Calculated properties

formula  space group  functional  minimum optical phonon frequency ω_min at the Γ point (imaginary modes negative) [cm⁻¹]  direction-averaged optical dielectric constant  isotropically averaged refractive index n(λ → ∞)
HfZr2TiO8  Pm  r2SCAN meta-GGA  15.29  3.185  1.785